formula, space group, functional, remark, energy of mixing from Ba2C2Br and Ba2C2Cl in the C2/c structure [meV/atom]
monoclinic Ba₄C₄BrCl, C2, DFT (LDA), doubtful: it includes the strain energy of another functional's geometry, 2.156